Relaxed structures from a DFT study of interstitial Na at the Si core of the Frank partial of vacancy type in SiC (P63mc)

They can include metastable forms and reference structures, such as a clean host or a free molecule. Learned potentials proposed many of the starting structures, and made any amorphous part.

The defect in the dipole's cell (C360NaSi360, charge +1), relaxed in r2SCAN:
721
Lattice="15.9459 -19.0004 0.0069 16.0182 19.0004 0.1043 0 0 12.3107" pbc="T T T"
Si 21.268 -10.886 0.045
C 15.934 -9.076 0.033
Si 19.468 -8.441 0.047
C 14.188 -6.49 0.047
C 21.251 -8.997 0.051
Si 24.797 -8.038 0.065
C 19.468 -6.557 0.062
Si 15.972 -5.933 0.06
Si 21.218 -5.882 0.068
C 16.015 -4.064 0.087
C 21.22 -4.023 0.082
C 10.703 -3.708 0.063
Si 17.775 -3.444 0.088
Si 22.946 -3.355 0.099
Si 12.541 -3.336 0.091
C 17.85 -1.571 0.11
C 23.051 -1.497 0.141
Si 16.113 -0.937 0.128
Si 21.276 -0.939 0.119
C 16.108 0.928 0.146
C 21.22 0.896 0.109
Si 19.498 1.544 0.116
C 8.991 2.867 0.117
C 24.698 3.121 0.117
Si 26.534 3.328 0.114
C 14.29 3.411 0.143
C 19.489 3.415 0.11
Si 10.735 3.748 0.145
Si 21.252 3.971 0.102
Si 16.029 4.056 0.126
C 10.692 5.608 0.11
Si 7.125 5.748 0.067
C 21.281 5.835 0.09
C 16.011 5.93 0.107
Si 12.46 6.377 0.11
Si 17.773 6.567 0.1
C 7.131 7.656 0.066
C 12.469 8.258 0.094
C 17.771 8.46 0.087
Si 10.661 8.684 0.086
Si 15.995 9.074 0.088
C 10.662 10.571 0.07
C 12.683 -1.511 0.165
Si 10.974 -0.868 0.221
Si 14.377 1.55 0.178
C 11.039 0.92 0.278
Si 24.267 1.364 0.348
Si 9.221 1.026 0.391
Si 6.366 0.229 1.229
C 7.996 -3.321 1.412
Si 4.466 -2.307 1.432
C 4.503 -0.358 1.361
C 16.805 -16.749 1.496
C 18.63 -14.199 1.53
C 13.248 -14.03 1.526
Si 15.047 -13.48 1.532
C 9.737 -11.098 1.533
Si 13.291 -10.819 1.548
C 7.945 -8.39 1.512
Si 11.512 -8.147 1.546
C 6.164 -5.678 1.486
Si 7.969 -5.227 1.47
C 2.635 -2.903 1.465
Si 0.829 0.329 1.462
C 6.358 2.285 1.485
Si 2.686 2.882 1.486
Si 20.418 -13.517 1.553
C 15.048 -11.568 1.551
C 20.406 -11.588 1.577
Si 18.613 -10.997 1.567
C 18.596 -9.1 1.581
C 13.265 -8.931 1.559
C 23.925 -8.744 1.603
Si 16.827 -8.459 1.577
Si 22.115 -8.312 1.596
C 16.834 -6.572 1.597
C 22.111 -6.445 1.605
C 11.514 -6.267 1.559
Si 18.597 -5.945 1.604
Si 13.332 -5.833 1.588
Si 23.858 -5.727 1.614
C 18.625 -4.074 1.624
C 13.388 -3.984 1.626
C 23.83 -3.911 1.621
Si 15.169 -3.42 1.631
Si 20.369 -3.419 1.627
Si 9.814 -3.011 1.605
Si 25.459 -2.981 1.628
C 29.127 -2.939 1.611
C 30.935 -0.304 1.602
C 25.29 0.446 1.639
Si 22.155 1.51 1.621
C 27.39 2.545 1.632
Si 29.216 3.047 1.626
Si 8.044 3.31 1.631
C 22.094 3.364 1.646
C 8.035 5.221 1.617
C 23.937 5.661 1.639
C 18.644 5.926 1.639
Si 25.759 6.009 1.637
Si 9.782 6.099 1.642
Si 15.127 6.536 1.644
Si 20.42 6.496 1.634
C 9.8 7.985 1.627
Si 7.985 8.375 1.607
C 15.124 8.424 1.63
C 20.422 8.382 1.623
Si 23.995 8.721 1.626
Si 13.33 8.942 1.63
Si 18.659 9.071 1.623
C 13.318 10.847 1.615
C 18.644 10.972 1.612
Si 11.508 11.304 1.606
Si 22.203 11.412 1.61
Si 16.863 11.628 1.612
C 11.489 13.235 1.594
C 16.845 13.554 1.6
Si 13.225 14.074 1.605
Si 18.645 14.17 1.591
Si 14.998 16.751 1.591
C 15.263 -1.556 1.668
C 20.444 -1.561 1.654
Si 24.139 -1.103 1.676
Si 13.539 -0.915 1.701
Si 18.696 -0.941 1.655
Si 27.238 0.608 1.68
C 13.56 0.927 1.73
C 18.674 0.923 1.661
Si 16.943 1.56 1.679
C 11.678 3.323 1.694
C 16.893 3.437 1.664
Si 23.878 3.824 1.661
Si 13.409 3.991 1.679
Si 18.642 4.05 1.653
C 13.373 5.843 1.651
C 9.944 -1.178 1.789
Si 11.823 1.508 1.791
C 8.762 -0.069 2.042
C 7.285 -0.563 2.615
Si 7.183 -2.513 2.907
Si 3.584 0.306 2.936
C 14.064 -16.686 3.046
Si 15.896 -16.091 3.042
C 8.829 -5.952 3.026
Si 5.315 -4.951 3.018
C 5.348 -3.006 2.98
C 1.737 -0.325 2.986
C 3.6 2.237 3.014
Si 5.417 2.909 3.034
C 15.927 -14.17 3.065
Si 17.726 -13.554 3.074
Si 12.395 -13.286 3.072
C 17.723 -11.638 3.099
C 12.392 -11.379 3.084
Si 15.948 -10.968 3.095
Si 21.268 -10.887 3.124
Si 10.642 -10.566 3.075
C 15.934 -9.075 3.111
C 21.251 -9 3.13
C 10.601 -8.677 3.079
Si 14.176 -8.366 3.105
Si 19.47 -8.439 3.125
Si 24.8 -8.045 3.147
Si 8.846 -7.85 3.05
C 19.473 -6.553 3.14
C 14.188 -6.49 3.125
C 24.801 -6.175 3.148
Si 15.972 -5.932 3.138
Si 21.225 -5.876 3.146
Si 10.656 -5.572 3.097
Si 26.517 -5.264 3.149
C 10.703 -3.709 3.14
C 26.487 -3.324 3.145
Si 28.164 -2.329 3.146
Si 29.997 0.364 3.144
C 5.392 4.872 3.084
Si 7.125 5.748 3.144
C 7.131 7.655 3.143
C 10.666 10.567 3.147
Si 19.541 11.582 3.148
C 14.15 13.493 3.144
C 19.53 13.504 3.132
Si 15.935 14.183 3.138
C 15.913 16.116 3.128
Si 17.742 16.749 3.109
C 16.016 -4.063 3.165
C 21.236 -4.011 3.159
Si 17.776 -3.442 3.166
Si 12.54 -3.337 3.169
Si 22.969 -3.334 3.164
C 17.849 -1.57 3.191
C 12.68 -1.511 3.242
C 23.121 -1.441 3.19
Si 16.114 -0.937 3.207
Si 21.323 -0.913 3.179
C 28.113 -0.256 3.15
C 16.115 0.928 3.224
C 21.272 0.909 3.182
Si 24.483 1.259 3.247
Si 19.536 1.541 3.194
C 8.991 2.867 3.194
C 24.728 3.102 3.17
Si 26.554 3.347 3.178
C 14.292 3.411 3.22
C 19.493 3.415 3.19
Si 10.735 3.748 3.222
Si 21.253 3.975 3.19
Si 16.031 4.055 3.203
C 26.618 5.261 3.171
C 10.692 5.608 3.188
C 21.281 5.842 3.176
C 16.012 5.93 3.184
Si 23.076 6.334 3.175
Si 12.461 6.376 3.187
Si 17.774 6.566 3.177
C 23.079 8.206 3.166
C 12.471 8.256 3.171
C 17.771 8.46 3.164
Si 10.664 8.682 3.164
Si 21.323 8.952 3.161
Si 15.995 9.075 3.165
C 21.305 10.843 3.15
C 15.977 10.98 3.153
Si 14.178 11.548 3.153
Si 10.973 -0.868 3.298
Si 14.382 1.55 3.256
C 11.038 0.92 3.356
Si 9.221 1.026 3.469
Si 6.365 0.229 4.306
C 4.503 -0.359 4.438
Si 7.969 -5.227 4.548
C 7.996 -3.321 4.49
C 2.634 -2.904 4.542
Si 4.465 -2.308 4.51
Si 0.81 0.326 4.537
C 16.799 -16.752 4.573
C 18.628 -14.201 4.608
C 13.248 -14.032 4.604
Si 15.045 -13.483 4.608
Si 20.416 -13.518 4.631
C 15.049 -11.569 4.629
C 9.736 -11.094 4.612
Si 18.612 -10.998 4.644
Si 13.293 -10.818 4.626
C 13.265 -8.93 4.638
C 7.946 -8.386 4.59
Si 11.512 -8.146 4.624
C 11.513 -6.266 4.637
C 6.164 -5.677 4.564
C 6.357 2.285 4.562
Si 2.681 2.879 4.562
C 20.406 -11.59 4.654
C 18.596 -9.1 4.658
C 23.925 -8.75 4.682
Si 16.827 -8.459 4.655
Si 22.117 -8.312 4.673
C 16.836 -6.571 4.674
C 22.114 -6.444 4.682
Si 18.6 -5.941 4.681
Si 13.331 -5.833 4.666
Si 23.861 -5.72 4.686
C 18.631 -4.069 4.699
C 13.386 -3.985 4.703
C 23.838 -3.901 4.69
Si 15.167 -3.42 4.708
Si 20.378 -3.409 4.699
Si 9.814 -3.011 4.683
Si 25.481 -2.967 4.689
C 29.113 -2.93 4.681
C 15.257 -1.556 4.742
C 20.47 -1.55 4.714
Si 24.222 -1.081 4.707
Si 18.713 -0.94 4.724
C 30.916 -0.305 4.671
C 25.362 0.434 4.699
Si 27.231 0.535 4.699
C 18.692 0.923 4.737
Si 22.251 1.473 4.729
C 27.392 2.531 4.699
Si 29.206 3.037 4.695
Si 8.044 3.31 4.708
C 22.112 3.339 4.719
C 16.893 3.437 4.741
Si 23.891 3.798 4.71
Si 18.641 4.049 4.728
C 8.035 5.221 4.695
C 23.943 5.648 4.707
C 13.374 5.843 4.729
C 18.643 5.927 4.716
Si 25.761 6.011 4.71
Si 9.782 6.099 4.72
Si 15.128 6.535 4.722
Si 20.417 6.502 4.71
C 9.801 7.984 4.705
Si 7.985 8.372 4.684
C 15.126 8.423 4.707
C 20.419 8.387 4.701
Si 23.996 8.726 4.703
Si 13.332 8.94 4.707
Si 18.658 9.072 4.701
C 13.321 10.843 4.693
C 18.643 10.973 4.689
Si 11.512 11.299 4.686
Si 22.203 11.412 4.688
Si 16.862 11.629 4.689
C 11.496 13.22 4.679
C 16.844 13.554 4.677
Si 13.219 14.087 4.68
Si 18.644 14.17 4.668
Si 14.982 16.755 4.667
Si 13.536 -0.915 4.777
C 13.559 0.927 4.805
Si 16.955 1.56 4.754
C 11.678 3.323 4.771
Si 13.409 3.99 4.756
C 9.944 -1.178 4.867
Si 11.823 1.508 4.868
C 8.761 -0.07 5.12
C 7.284 -0.563 5.693
Si 7.183 -2.513 5.985
Si 3.584 0.305 6.011
C 14.061 -16.69 6.123
Si 15.893 -16.094 6.117
C 15.925 -14.172 6.143
Si 12.392 -13.29 6.143
Si 8.846 -7.85 6.129
C 8.829 -5.952 6.105
Si 5.315 -4.951 6.096
C 5.348 -3.006 6.057
C 1.737 -0.326 6.058
C 3.6 2.237 6.09
Si 5.417 2.908 6.111
Si 17.725 -13.555 6.151
C 17.722 -11.639 6.176
C 12.391 -11.381 6.161
Si 15.948 -10.969 6.172
Si 21.268 -10.888 6.201
Si 10.641 -10.566 6.153
C 15.934 -9.076 6.188
C 21.251 -9.001 6.206
C 10.601 -8.678 6.158
Si 14.176 -8.366 6.182
Si 19.47 -8.439 6.202
Si 24.801 -8.047 6.222
C 19.473 -6.553 6.217
C 14.187 -6.49 6.202
C 24.802 -6.178 6.22
Si 15.971 -5.933 6.215
Si 21.226 -5.874 6.22
Si 10.656 -5.572 6.176
Si 26.517 -5.265 6.223
C 16.014 -4.064 6.241
C 21.238 -4.01 6.231
C 10.703 -3.709 6.218
Si 17.773 -3.442 6.238
Si 12.54 -3.337 6.246
Si 22.975 -3.328 6.224
C 26.488 -3.329 6.223
Si 28.162 -2.33 6.222
C 23.138 -1.435 6.23
Si 21.335 -0.914 6.25
C 28.099 -0.267 6.233
Si 29.985 0.36 6.211
Si 24.491 1.25 6.16
C 24.725 3.094 6.246
Si 26.554 3.334 6.234
Si 21.253 3.974 6.249
C 5.392 4.871 6.162
C 26.616 5.254 6.245
Si 7.125 5.747 6.222
C 21.281 5.842 6.246
Si 23.076 6.332 6.239
C 7.131 7.655 6.221
C 23.079 8.205 6.24
C 12.472 8.254 6.249
C 17.771 8.46 6.242
Si 10.664 8.681 6.242
Si 21.323 8.952 6.238
Si 15.995 9.075 6.243
C 10.667 10.564 6.226
C 21.305 10.843 6.228
C 15.977 10.98 6.23
Si 14.178 11.549 6.229
Si 19.541 11.582 6.225
C 14.149 13.495 6.219
C 19.53 13.504 6.209
Si 15.934 14.183 6.214
C 15.91 16.116 6.202
Si 17.74 16.748 6.184
C 17.843 -1.57 6.253
C 12.681 -1.511 6.32
Si 16.11 -0.936 6.277
C 16.113 0.928 6.295
C 21.275 0.91 6.275
Si 19.538 1.541 6.275
Si 14.38 1.551 6.33
C 8.991 2.867 6.272
C 14.291 3.411 6.297
C 19.492 3.415 6.265
Si 10.735 3.748 6.3
Si 16.03 4.055 6.279
C 10.692 5.607 6.266
C 16.012 5.929 6.262
Si 12.461 6.375 6.265
Si 17.773 6.566 6.254
Si 10.973 -0.868 6.376
C 11.038 0.92 6.433
Si 9.221 1.026 6.546
Si 6.366 0.229 7.383
C 4.503 -0.358 7.514
C 16.803 -16.751 7.648
C 6.164 -5.678 7.641
Si 7.969 -5.227 7.626
C 7.996 -3.32 7.567
C 2.635 -2.904 7.618
Si 4.466 -2.308 7.586
Si 0.827 0.327 7.608
C 6.358 2.285 7.639
Si 2.685 2.881 7.638
C 18.629 -14.2 7.685
C 13.244 -14.038 7.681
Si 15.044 -13.485 7.684
Si 20.417 -13.518 7.708
C 15.047 -11.571 7.707
C 20.406 -11.589 7.732
C 9.736 -11.099 7.689
Si 18.612 -10.998 7.72
Si 13.29 -10.82 7.702
C 18.596 -9.101 7.735
C 13.265 -8.932 7.716
Si 16.826 -8.46 7.732
C 7.945 -8.39 7.668
Si 22.116 -8.313 7.749
Si 11.512 -8.147 7.702
C 11.514 -6.267 7.715
Si 13.332 -5.833 7.743
C 30.933 -0.307 7.734
Si 27.196 0.546 7.749
Si 18.645 14.169 7.745
Si 14.989 16.748 7.742
C 23.925 -8.747 7.761
C 16.833 -6.573 7.751
C 22.111 -6.447 7.758
Si 18.596 -5.945 7.756
Si 23.86 -5.73 7.754
C 18.621 -4.075 7.772
C 13.387 -3.985 7.781
C 23.834 -3.918 7.756
Si 15.169 -3.42 7.785
Si 20.363 -3.419 7.763
Si 9.814 -3.011 7.761
Si 25.471 -2.978 7.752
C 29.117 -2.933 7.76
C 15.262 -1.556 7.819
C 20.431 -1.562 7.761
Si 24.189 -1.114 7.763
Si 18.689 -0.941 7.787
C 25.287 0.425 7.777
C 18.671 0.923 7.809
Si 22.153 1.51 7.839
Si 16.941 1.561 7.828
C 27.383 2.519 7.771
Si 29.204 3.034 7.762
Si 8.044 3.31 7.786
C 11.678 3.323 7.849
C 16.892 3.438 7.818
C 22.091 3.364 7.792
Si 23.878 3.815 7.76
Si 13.409 3.991 7.833
Si 18.641 4.05 7.803
C 8.035 5.221 7.773
C 23.937 5.655 7.774
C 13.373 5.843 7.807
C 18.643 5.927 7.794
Si 25.758 6.006 7.78
Si 9.782 6.099 7.797
Si 15.128 6.535 7.799
Si 20.42 6.496 7.786
C 9.801 7.984 7.783
Si 7.986 8.373 7.763
C 15.125 8.423 7.785
C 20.422 8.382 7.779
Si 23.995 8.721 7.78
Si 13.332 8.94 7.784
Si 18.659 9.071 7.778
C 13.32 10.843 7.77
C 18.645 10.972 7.767
Si 11.511 11.299 7.765
Si 22.203 11.411 7.765
Si 16.863 11.628 7.766
C 11.494 13.223 7.759
C 16.845 13.553 7.754
Si 13.221 14.081 7.756
C 9.945 -1.178 7.945
Si 13.538 -0.915 7.855
C 13.559 0.927 7.881
Si 11.823 1.508 7.945
C 8.762 -0.069 8.197
C 7.285 -0.563 8.771
C 5.349 -3.006 9.135
Si 7.183 -2.513 9.062
C 1.742 -0.324 9.135
Si 3.588 0.306 9.088
Si 24.301 1.336 9.08
C 14.071 -16.682 9.198
Si 15.911 -16.085 9.193
C 15.928 -14.168 9.22
Si 17.729 -13.552 9.228
Si 12.387 -13.293 9.217
C 12.388 -11.386 9.238
Si 15.948 -10.969 9.248
Si 10.638 -10.57 9.231
C 10.6 -8.681 9.236
Si 8.846 -7.852 9.206
C 8.83 -5.953 9.182
Si 5.315 -4.951 9.173
C 23.018 -1.505 9.222
C 3.602 2.238 9.168
Si 5.419 2.909 9.188
C 5.393 4.872 9.239
C 17.723 -11.637 9.254
Si 21.268 -10.886 9.279
C 15.934 -9.077 9.266
C 21.251 -8.998 9.285
Si 14.175 -8.367 9.26
Si 19.468 -8.442 9.279
Si 24.797 -8.042 9.302
C 19.466 -6.558 9.294
C 14.187 -6.491 9.28
C 24.796 -6.166 9.303
Si 15.971 -5.933 9.293
Si 21.216 -5.884 9.295
Si 10.657 -5.572 9.253
Si 26.513 -5.265 9.301
C 16.015 -4.064 9.319
C 21.212 -4.027 9.303
C 10.703 -3.708 9.296
Si 17.774 -3.444 9.317
Si 22.934 -3.362 9.266
Si 12.541 -3.336 9.324
C 26.477 -3.312 9.296
Si 28.176 -2.359 9.298
C 17.848 -1.571 9.335
Si 21.259 -0.939 9.292
C 28.126 -0.262 9.279
Si 30.069 0.374 9.271
C 21.214 0.895 9.342
C 8.991 2.867 9.35
C 24.7 3.109 9.297
Si 26.534 3.327 9.282
C 19.488 3.416 9.346
Si 21.251 3.972 9.335
C 26.61 5.239 9.323
C 10.692 5.608 9.343
Si 7.125 5.748 9.3
C 21.28 5.836 9.332
C 16.011 5.93 9.34
Si 23.077 6.321 9.321
Si 12.46 6.376 9.343
Si 17.773 6.566 9.331
C 7.131 7.656 9.299
C 23.08 8.197 9.319
C 12.47 8.256 9.326
C 17.771 8.46 9.32
Si 10.662 8.683 9.319
Si 21.324 8.949 9.316
Si 15.995 9.074 9.321
C 10.663 10.569 9.305
C 21.306 10.841 9.306
C 15.978 10.979 9.308
Si 14.179 11.546 9.305
Si 19.541 11.581 9.303
C 14.153 13.49 9.294
C 19.53 13.503 9.287
Si 15.938 14.181 9.291
C 15.917 16.116 9.279
Si 17.746 16.748 9.261
C 12.682 -1.511 9.398
Si 16.112 -0.936 9.357
C 16.107 0.928 9.373
Si 19.494 1.546 9.35
Si 14.377 1.55 9.408
C 14.29 3.411 9.375
Si 10.735 3.748 9.378
Si 16.029 4.056 9.357
Si 10.974 -0.868 9.453
C 11.039 0.92 9.51
Si 9.221 1.026 9.624
Si 6.366 0.229 10.461
C 7.997 -3.321 10.645
C 4.504 -0.358 10.593
C 16.807 -16.748 10.727
C 7.946 -8.392 10.745
C 6.164 -5.678 10.719
Si 7.969 -5.227 10.703
C 2.636 -2.903 10.697
Si 4.467 -2.307 10.665
Si 0.837 0.329 10.69
C 6.358 2.286 10.717
Si 2.689 2.883 10.717
C 18.631 -14.198 10.763
C 13.244 -14.029 10.758
Si 15.052 -13.48 10.763
Si 20.419 -13.517 10.786
C 15.047 -11.57 10.784
C 20.406 -11.589 10.81
C 9.733 -11.108 10.766
Si 18.613 -10.997 10.798
Si 13.289 -10.821 10.78
C 18.595 -9.101 10.813
C 13.265 -8.933 10.793
C 23.924 -8.745 10.838
Si 16.826 -8.46 10.81
Si 22.117 -8.307 10.828
Si 11.512 -8.147 10.779
C 16.833 -6.573 10.829
C 22.111 -6.436 10.836
C 11.514 -6.267 10.792
Si 18.595 -5.946 10.836
Si 13.332 -5.833 10.821
Si 23.856 -5.705 10.835
C 23.809 -3.867 10.834
Si 9.814 -3.011 10.838
Si 25.424 -2.935 10.783
C 29.135 -2.944 10.828
Si 23.811 -1.083 10.804
C 30.94 -0.3 10.823
Si 27.709 0.681 10.805
C 27.372 2.526 10.846
Si 29.252 3.064 10.848
Si 7.985 8.374 10.84
C 13.319 10.846 10.847
C 18.644 10.972 10.845
Si 11.51 11.301 10.843
Si 22.203 11.411 10.843
Si 16.863 11.628 10.844
C 11.493 13.23 10.835
C 16.846 13.553 10.832
Si 13.229 14.067 10.832
Si 18.645 14.169 10.823
Si 15.005 16.75 10.819
C 18.623 -4.074 10.854
C 13.388 -3.984 10.859
Si 15.169 -3.42 10.863
Si 20.368 -3.423 10.851
C 15.263 -1.556 10.899
C 20.45 -1.562 10.865
Si 13.539 -0.915 10.933
Si 18.693 -0.944 10.878
C 23.915 0.744 10.865
C 18.659 0.921 10.891
Si 22.078 1.439 10.877
Si 16.932 1.56 10.909
Si 8.044 3.31 10.864
C 11.678 3.323 10.927
C 22.104 3.3 10.873
C 16.889 3.437 10.897
Si 23.881 3.777 10.861
Si 13.409 3.991 10.912
Si 18.637 4.052 10.884
C 8.035 5.221 10.851
C 23.933 5.627 10.861
C 13.373 5.844 10.885
C 18.642 5.927 10.872
Si 25.753 5.995 10.863
Si 9.782 6.099 10.875
Si 15.127 6.536 10.877
Si 20.418 6.5 10.866
C 9.8 7.985 10.86
C 15.125 8.424 10.863
C 20.421 8.384 10.856
Si 23.995 8.719 10.858
Si 13.331 8.941 10.862
Si 18.659 9.071 10.856
C 9.945 -1.178 11.023
C 13.559 0.927 10.961
Si 11.823 1.508 11.023
C 8.762 -0.069 11.275
C 7.285 -0.563 11.848
Si 7.183 -2.513 12.14
Na 25.961 -0.818 12.133
C 5.349 -3.006 12.213
C 1.742 -0.324 12.217
Si 3.589 0.307 12.168
C 3.602 2.238 12.247
C 14.077 -16.673 12.281
Si 15.914 -16.081 12.276
C 15.93 -14.165 12.298
Si 17.73 -13.55 12.306
Si 12.388 -13.291 12.307
C 17.723 -11.636 12.332
C 12.388 -11.385 12.316
Si 15.948 -10.968 12.328
Si 10.638 -10.569 12.307
C 10.6 -8.68 12.312
Si 14.176 -8.366 12.337
Si 8.846 -7.852 12.283
C 8.83 -5.953 12.26
Si 10.657 -5.572 12.33
Si 5.315 -4.951 12.251
Si 5.419 2.909 12.266
C 5.393 4.872 12.317
Si 17.746 16.749 12.341
C 24.793 -6.158 12.374
Si 26.506 -5.252 12.372
C 26.46 -3.271 12.354
Si 28.225 -2.397 12.373
C 28.16 -0.212 12.393
Si 30.074 0.386 12.385
C 26.611 5.239 12.401
Si 23.077 6.322 12.401
C 23.08 8.197 12.396
Si 21.324 8.95 12.394
C 21.306 10.841 12.383
C 15.977 10.98 12.386
Si 14.179 11.547 12.385
Si 19.541 11.581 12.381
C 14.153 13.492 12.375
C 19.53 13.503 12.365
Si 15.939 14.181 12.37
C 15.916 16.116 12.359
